r2SCAN+rVV10 run on planar-constrained hexagonal h-AlN doped with Zr on 6.25% of cation sites and charge-balanced by 2.08% cation vacancies, epitaxially strained to the (0001) plane of the wurtzite phase at +3% biaxial strain, single Al44Zr3N48 SQS finished: V per cation = 19.53 Å³, ratio of lattice constants c/a = 1.322, σ∥ (mean in-plane stress, tensile positive) = -11.3 GPa
rev-vdW-DF2 run on the reaction Ni(CH2CHCH2)(Cp)* → Ni(cyclo[CCHCHCHCH])(CH2CHCH2)* + H* on Ni/Si-terminated NiSi(111) precovered with 2.6 Si per nm², 1.16 nm² cell (remark: this method missed its lab check on clean surfaces' barriers; it binds differently on the clean surface) finished: transition-state destabilisation relative to the clean surface, both energies referenced to the gas (positive = less stable) = 0.38 eV
DFT (r2SCAN) run on amorphous indium gallium oxide with an atomic In:Ga ratio of 1:1, Ga atom (bonded to 4 O; 3.20 Å from the defect) at an O vacancy holding one H (charge -1; as H on metal; the missing O was bonded to 2 In and 1 Ga; nearest metals Ga at 1.5 Å, In at 1.8 Å, In at 2.3 Å, Ga at 3.0 Å and Ga at 3.3 Å) (remark: not checked against measurements; a learned potential made the glass; it may ionize in a larger cell; metals trap two of the electrons, and in HSE06 such forms are almost never as stable as charge +1; without the cell's charged background, about 0.2 eV higher per unit of positive charge; with the core hole its sign may differ) finished: initial-state chemical shift of the Ga 1s binding energy from its mean in the defect-free film = 0.08 eV, initial-state Ga 1s core-level binding energy shift relative to the same atom in the defect-free structure = 0.18 eV
r2SCAN+rVV10 run on α-cristobalite SiO2(101) with 4.9 single silanols per nm², band of the O-H stretch of OH bonded to Si (one mode per cell) at the reacting site after the step O-HfCl3* + MeNH2 → O-HfCl2(NHMe)* + HCl (earlier: HfCl4 binds at O-H and loses Cl as HCl), 1.6 nm² cell (remark: such values missed their lab check in r2SCAN+rVV10; the product may have lower forms) finished: ω_harm = 3828 cm-1, Morse-corrected vibrational frequency = 3643 cm-1, harmonic wavenumber with deuterium substituted for hydrogen = 2788 cm-1
DFT (r2SCAN) run on β-Ga2O3 (C2/m), F on O's site next to In on Ga's site, charge +1, on the Ga site with 6 O at 1.94 to 2.07 Å and the O site with 3 Ga at 1.84 to 1.94 Å, atom: In with 5 O at 2.05 to 2.17 Å and 1 F at 2.23 Å, part of the defect finished: ground-state Bader charge of In = 1.99 e
ωB97M-V/C-PCM//B3LYP-D4 run on cleavage of the Si–Si bond in the Si cluster model Si(OH)3-Si(SiH3)3 by aqueous OH⁻, 3 extra explicit H2O, [etchant] = 1 M, associative pathway (remark: this method missed its lab check; in ωB97M-V/SMD it lies below a neighboring minimum, so is no barrier from that side) finished: G(TS2) − G(separated reactants) for the Si–Si bond-breaking step at 25 °C = -2.1 kJ/mol
hybrid DFT (HSE06) run on Ga-vacancy defect near the interface of a pseudomorphically strained Al0.25Ga0.75N epilayer on GaN(0001), 1.0 Å into the GaN from interface 1 (Ga-face (0001) GaN against Al0.25Ga0.75N), site bonded to 4 N (remark: one site in one model; the defect moves or rebonds away from this site) finished: M_tot (spin) for charge state +3 = 0.00 μ_B, shortest N···N separation across the vacancy, charge state +3 = 1.53 Å
DFT (r2SCAN) run on amorphous In-Zn oxide (In:Zn = 1:5), O atom (bonded to 3 In and 1 Zn; 3.60 Å from the defect) at an O vacancy holding one H (charge -1; as H on metal; the missing O was bonded to 1 In and 3 Zn; nearest metals Zn at 1.6 Å, Zn at 1.9 Å, In at 2.1 Å, Zn at 2.5 Å and Zn at 3.1 Å) (remark: such values missed their lab check; a learned potential made the glass; it may ionize in a larger cell; metals trap two of the electrons, and in HSE06 such forms are almost never as stable as charge +1) finished: ¹⁷O QCC (C_Q) = 2.97 MHz, ηQ = 0.14
optB88-vdW//rev-vdW-DF2 run on the reaction N2O* → NO* + N* on Ru(0001) precovered with 1.9 chd per nm², 1.59 nm² cell, chd: 1,3-cyclohexadiene (remark: not checked against measurements) finished: reaction energy for separately adsorbed reactants and products = -1.99 eV
r2SCAN ΔSCF on r2SCAN+rVV10 geometries run on clean Mo(110), Ru atom (bonded to 6 C, and to 4 Mo of the surface) of intact adsorbed Ru(EtCp)2, θ = 0.89 nm⁻² (remark: not checked against measurements; partly dissociated, with a bond stretched by over 18%; less sure for a transition metal in a compound) finished: core-level Ru 3d5/2 binding-energy shift (relative to Ru bonded to 10 C in gaseous Ru(EtCp)2, after adding the adsorbate-free surface's work function) = -0.93 eV, initial-state part of the Ru 3d5/2 shift (relative to Ru bonded to 10 C in gaseous Ru(EtCp)2, after adding the adsorbate-free surface's work function) = 1.90 eV
r2SCAN+rVV10 + harmonic transition-state theory on rescaled r2SCAN geometries and vibrations run on TiC (Fm-3m), O migration by the interstitial mechanism, at rest O takes a site of C and pushes that atom out, under 1 bar of O2, as if the solution stayed dilute and no compound formed (remark: not checked against measurements; a lower path may have been missed; beyond the dilute limit, so only a formal value) finished: log₁₀[Φ/(atoms m⁻¹ s⁻¹)] at 100 °C = -24.4, log₁₀[Φ/(atoms m⁻¹ s⁻¹)] at 400 °C = -5.8, log₁₀[Φ/(atoms m⁻¹ s⁻¹)] at 800 °C = 2.8
r2SCAN+rVV10 run on orthorhombic antimony selenide (Pnma), interstitial Ar (remark: the guest may have taken a host atom's site) finished: argon Bader net charge at a total defect charge of +2 = -0.05 e
rev-vdW-DF2 run on clean (1-102) facet of α-phase Al2O3, ordered monolayer of the amine C12H27N (R-NH2 → RNH2*, R = dodecyl) (remark: this kind of calculation missed its lab check) finished: most favorable packing density by energy per molecule (2.74 or 4.11) = 4.11 molecules/nm²
optB88-vdW//rev-vdW-DF2 run on SiH2I on Si-terminated tetragonal MoSi2(112) with 6.5 preadsorbed Br atoms per nm², simulation cell of 1.24 nm² in the surface plane (remark: the same calculation in rev-vdW-DF2 missed its lab check on clean surfaces; the surface itself rearranges; the layer has a lower arrangement that the search missed) finished: formation energy referenced to gas-phase SiH4, HI and H2 = -0.78 eV, adsorption energy penalty vs. the clean surface (positive = weaker binding) = 0.99 eV
ωB97M-V without VV10//ωB97X-D3(BJ) run on gaseous La(OH)(OiPr)2, name: hydroxodiisopropoxolanthanum (remark: not checked against measurements) finished: average static electronic dipole polarizability = 19.8 Å³
ωB97X-D3(BJ) run on gaseous WBrCl5 finished: electric dipole magnitude = 0.23 D
harmonic transition-state theory on RPBE//rev-vdW-DF2 run on the reaction HI* → H* + I* on Al-terminated γ-TiAl(110) precovered with 7.3 I per nm², 1.37 nm² cell (remark: the layer has a lower arrangement that the search missed; the surface itself rearranges; counts from the reactant's rearranged layer; the search may have missed a lower arrangement of the layer; may include a further rebuilding of the surface) finished: log10 of the probability of reaction per impinging gas molecule at 300 °C, provided the layer does not block it = -10.3
DD-RSH-CAM run on indium gallium zinc oxide (ZnInGaO4) (R3m), Er-on-Ga substitution (remark: this charge state isn't settled) finished: distance of the Er atom from the lattice site, charge +2 = 0.16 Å
unimolecular rate theory on r2SCAN-D4//PBE0-D3(BJ) run on gaseous CH2CCHCHCHCCH, 10 Pa in 100 Pa N2 (remark: the same calculation in ωB97M-V missed its lab check on main-group rates; faster routes may be missing) finished: log₁₀ k_uni,tot (s⁻¹), upper bound for one-step decomposition at T = 100 °C = -28.4, log₁₀ k_uni,tot (s⁻¹), upper bound for one-step decomposition at T = 200 °C = -18.8, log₁₀ k_uni,tot (s⁻¹), upper bound for one-step decomposition at T = 300 °C = -12.5, log₁₀ k_uni,tot (s⁻¹), upper bound for one-step decomposition at T = 400 °C = -8.0, lower-limit temperature for total one-step unimolecular decomposition at 0.01 s⁻¹ = 605 °C
ωB97M-V/C-PCM//B3LYP-D4 with no outer waters and a literature proton hydration energy run on the aqueous equilibrium [Ca(C6H4O2)(H2O)6] ⇌ [Ca(C6H4O2)(OH)(H2O)5]⁻ + H⁺, ligand, in any protonation state: catecholate (remark: the same calculation in ωB97M-V/SMD missed its lab check) finished: acid ionization constant (pK_a) at 25 °C = 15.3
one-shot HSE06 on r2SCAN+rVV10 orbitals and geometries run on substrate-free film of 3 cation layers cut parallel to (001) from crystalline SnO2 of the α-PbO2 structure type (Pbcn), indices based on a 4.7 × 5.7 × 5.2 Å unit cell, bare surfaces (remark: not checked against measurements) finished: surface formation energy (mean of both faces) = 1.6 J m⁻², energy with the rutile-structured bulk (P42/mnm) taken as zero = 968.9 meV per cation, energy of the parent bulk crystal relative to bulk rutile (P42/mnm) = 59.5 meV per cation
PBEsol on r2SCAN geometries run on Ti2CN (I41/amd), Au migration by the interstitial mechanism, an ordered alloy (remark: not checked against measurements) finished: activation energy for migration in the [100] direction = 2.41 eV, migration energy for three-dimensional diffusion = 2.50 eV, highest saddle-point energy along the Au diffusion path relative to bulk Au = 12.65 eV, ΔE (true interstitial − most stable form, on a host atom's site) = 1.89 eV, direct interstitial hopping barrier (no intermediate substitutional configuration) = 0.61 eV
RPBE at r2SCAN's lattice run on monoclinic ZrO2 (P21/c), Ca on Zr's site next to N on O's site, charge +3, at a 3-fold site of O, C1 symmetry, local vibrational mode: the 3rd highest of 3 (remark: its lab check passed, but had no case like this; the structure may be metastable in r2SCAN) finished: harmonic vibrational wavenumber = 865 cm-1
hybrid DFT (HSE06) run on baddeleyite-type hafnium oxide, Lu-Sc pair (Lu_Hf–Sc_Hf), charge -1, spin 1/2, about C1 symmetry, nucleus: Sc with 7 O at 2.06 to 2.25 Å, part of the defect, 2.1 Å from the atom with the most spin (remark: transition-metal guests' couplings missed their lab check; this charge is never the stable one) finished: ⁴⁵Sc isotropic hfc constant = -15.0 MHz, anisotropic hyperfine constant b of ⁴⁵Sc (A∥ = a + 2b) = 0.46 MHz
hybrid DFT (HSE06) run on Hf on Ga's site near the interface of amorphous HfO2 on amorphous InGaZnO4, 1.1 Å into the amorphous InGaZnO4 from interface 1, at a site bonded to 5 O (remark: one site in one model; shallow levels aren't counted) finished: only stable charge state within the gap of amorphous InGaZnO4 = 1 e
r2SCAN ΔSCF run on amorphous In-Ga oxide (In:Ga = 3:1), In atom (neighbours O at 2.09, 2.16, 2.18, 2.21 and 2.29 Å; H at 1.92 Å; nearest metal In at 3.15 Å; 1.92 Å from the defect) at an O vacancy holding two H (charge +2; as one H on metal and a hydroxyl; the missing O was bonded to 3 In and 1 Ga; nearest metals In at 2.1 Å, Ga at 2.2 Å, In at 2.2 Å, In at 2.5 Å and In at 3.4 Å) (remark: not checked against measurements; a learned potential made the glass; without the cell's charged background, about 0.2 eV higher per unit of positive charge) finished: core-electron binding energy shift ΔCEBE of In 3d from the In mean in the defect-free film = 0.02 eV
r2SCAN+rVV10 run on amorphous SiO2 with one OH group to six Si (modelled as Si36O75H6), reaction Si-O + CH3OH → Si-OCH3 + H-O of one molecule with one Si-O bond, at one 1.63 Å bond picked for a low transition state, with the attacked Si bonded to 4 O, and the leaving O to 2 Si at an angle of 138° to the bond, before the molecule comes (remark: the glass is a bond-switching model) finished: Bader effective charge of the Si being attacked = 3.26 e, Bader charge q(O) of the leaving atom = -1.63 e
hybrid DFT (HSE06) run on c-silicon, Au-B pair (Au_Si–B_Si), total magnetic moment 1 μB for q = +1 and 2 μB for q = 0 (remark: the spin is unsure; from an extrapolated curve; such barriers missed their lab check, and real ones can be far lower) finished: classical activation energy for electron capture at charge +1, from the CC diagram = 1.80 eV, classical barrier for hole capture at charge state 0 (configuration-coordinate diagram) = 0.09 eV
DFT (r2SCAN) run on non-crystalline In–Ga–Zn oxide with [In]:[Ga]:[Zn] = 2:1:1, H atom (neighbours Zn at 1.70 Å (which has 3 O), In at 1.85 Å (4 O), In at 2.26 Å (4 O); nearest O at 2.37 and 2.48 Å) at an O vacancy holding one H (charge -1; as H on metal; the missing O was bonded to 3 In and 1 Zn; nearest metals Zn at 1.7 Å, In at 1.9 Å, In at 2.0 Å, In at 2.4 Å and Ga at 3.7 Å) (remark: such values missed their lab check, which had only other elements; a learned potential made the glass; it may ionize in a larger cell; metals trap two of the electrons, and in HSE06 such forms are almost never as stable as charge +1) finished: ²H C_Q = 0.059 MHz, ηQ = 0.34
r2SCAN+rVV10 run on Ge(111) with one H on each top Ge atom, etch step (*Ge)SiI3 + I(g) → *Ge• + SiI4(g) (I• breaking the last Si-Ge back bond, from the Si side), lateral cell area of 1.25 nm² (remark: its electronic state is in doubt; without the halogen atom's spin-orbit coupling) finished: reaction ZPE change, ΔZPE_rxn (separated products minus separated reactants) = -0.01 eV
DFT (PBEsol) run on a single Zn adatom at a close-packed step of V(110) (remark: the same calculation in r2SCAN+rVV10 missed its lab check on metal adatoms) finished: E_ads at the step foot (vs. free atom, negative = bound) = -2.256 eV
DFT (r2SCAN) run on amorphous indium gallium oxide with an atomic In:Ga ratio of 1:5, Ga atom (bonded to 5 O; to 4 O without the defect; 3.23 Å from the defect) at an O vacancy (charge +2; the missing O was bonded to 2 In and 2 Ga; nearest metals Ga at 1.7 Å, Ga at 2.2 Å, In at 2.5 Å, In at 2.9 Å and Ga at 3.1 Å) (remark: such values missed their lab check; a learned potential made the glass; includes a lasting rearrangement of the glass; the sign means little, as η is near 1) finished: quadrupole interaction constant C_Q of the ⁷¹Ga nucleus = 10.3 MHz, ηQ = 0.97